{"formula": "Co2FeZn", "sg": "P4/mmm", "xc": "DFT-PBEsol", "C12 [GPa]": 69.80, "C13 [GPa]": 179.2, "C33 [GPa]": 216.2, "C44 [GPa]": 152.3, "largest local spin magnetic moment μ_spin [Bohr magnetons]": 2.728, "polycrystalline Poisson's ratio ν (Hill average)": 0.325}
{"formula": "ZrPtCoZn", "sg": "I-4m2", "xc": "DFT-PBEsol", "C12 [GPa]": 163.5, "C44 [GPa]": 74.46, "largest local spin magnetic moment μ_spin [Bohr magnetons]": 0.965, "polycrystalline Poisson's ratio ν (Hill average)": 0.385, "speed of sound (longitudinal, polycrystalline) [km s⁻¹]": 4.542, "S-wave velocity of the polycrystalline material [km s⁻¹]": 1.967}
{"formula": "CrMn2Ni", "sg": "P4/mmm", "xc": "DFT-PBEsol", "remark": "doubtful", "C12 [GPa]": 163.0, "C13 [GPa]": 123.7, "C33 [GPa]": 315.9, "C44 [GPa]": 98.45, "largest local spin magnetic moment μ_spin [Bohr magnetons]": 2.466, "polycrystalline Poisson's ratio ν (Hill average)": 0.305}
{"formula": "ScPdCoIn", "sg": "F-43m", "xc": "GAM", "C12 [GPa]": 75.31, "C44 [GPa]": 82.78, "largest local spin magnetic moment μ_spin [Bohr magnetons]": 1.306, "polycrystalline Poisson's ratio ν (Hill average)": 0.249, "speed of sound (longitudinal, polycrystalline) [km s⁻¹]": 4.829, "S-wave velocity of the polycrystalline material [km s⁻¹]": 2.793}